DFT results

With dielectric-dependent r2SCAN hybrid on r2SCAN geometries, we obtain for Co on Ge's site at the 90° Shockley partial in Ge (Fd-3m) (Burgers vector 1/6⟨112⟩, line along ⟨110⟩, glide plane (111), core structure: glide set, with the double-period reconstruction, one defect per 16.1 Å of line) (remark: the same calculation in r2SCAN missed its lab check in Si; an electronic state is unsure) a binding energy to the dislocation (positive if they attract, Fermi level at mid-gap, charge -1 at the core and -2 in the bulk) of 0.75 eV.
Calculations on the reaction Si-CH3 + HCl → Si-Cl + CH4 of one molecule with one Si-CH3 bond in organosilica glass (SiCOH) with equimolar CH3 and Si (model composition Si₂₂C₂₂O₃₃H₆₆) (mean over 3 typical bonds) with rev-vdW-DF2 on r2SCAN+rVV10 geometries (remark: barely checked against measurements; the glass is a bond-switching model; probably about 0.2 eV too low, to judge by coupled cluster on molecules) yield a transition-state energy (relative to the free gas and the empty glass) of 1.62 eV and an activation barrier (from the molecule's lowest state beside the bond) of 2.09 eV.
With DFT-r2SCAN, we obtain for Hf-site Cu in HfZrO₄ (HZO) (Pc, No. 7) (net spin 3 μB at charge +2 and 4 μB at charge +1, in a metastable form at charge +1) (remark: the same atoms are lower as another defect; one charge is never the lowest (negative U); a lower electronic state was found; one charge would lose its carrier to a band; from an extrapolated curve; such values missed their lab check) a relaxation energy (charge +2, from the geometry of charge +1) of 0.55 eV.
Calculations on the gas-phase dissociative ionization e⁻ + Si(NMe2)(OH) → Si(NMe2)⁺ + OH + 2 e⁻ with CCSD(T)//ωB97X-D3(BJ) (remark: not checked against measurements) yield a thermochemical threshold energy at 0 K of 11.54 eV.
Calculations on an In atom (bonded to 4 O; 3.46 Å from the defect) at an O vacancy (charge 0; the missing O was bonded to 4 In; nearest metals In at 2.0 Å, In at 2.1 Å, In at 2.3 Å, In at 2.4 Å and In at 3.5 Å) in amorphous oxide of In and Zn in the atomic ratio 5:1 with HSE06 on r2SCAN geometries (remark: such values missed their lab check, which had only other elements; a learned potential made the glass; it may ionize in a larger cell) yield a quadrupole coupling C_Q of ¹¹⁵In of 311 MHz.
With ωB97M-V//ωB97X-D3(BJ), we obtain for cleavage of the MoOBr₂–O bond in gas-phase MoO₂Br₂ (remark: not checked against measurements; unsure, as CCSD(T) disagrees) a bond dissociation energy at 0 K of 5.71 eV.
With RPBE//rev-vdW-DF2, we obtain for the reaction Ru(CH2CHCHCH2)(PhEt)* → Ru(PhEt)* + CH2CHCHCH2* on Ru(0001) precovered with 7.5 NH per nm² (1.59 nm² cell, PhEt: ethylbenzene) (remark: a lower path may have been missed; only an estimate, as no saddle converged; the reactant is unbound in this method, so this means little) an activation barrier from the adsorbed reactant of 0.85 eV.
With DFT-HSE06, we obtain for an O vacancy (charge +1; the missing O was bonded to 1 Ga and 2 Zn; nearest metals Ga at 1.8 Å, Zn at 1.9 Å, Zn at 2.6 Å, Zn at 2.8 Å and Zn at 2.9 Å) in amorphous oxide of Ga and Zn in the atomic ratio 1:5 (remark: not checked against measurements; a learned potential made the glass) an energy relative to the mean of the two neighbouring charge states (positive if this form is never stable) of 0.24 eV.